Computed values

Formula, System, Method, Remark, Solute segregation energy from its most stable site in bulk Mo to the most favourable segregation site (negative for exothermic segregation) [eV]
Mn at the Σ11(332)[1-10] STGB in bcc Mo, GB solute coverage = 1.07 atoms nm⁻², RPBE, the same calculation in r2SCAN missed its lab check, -0.64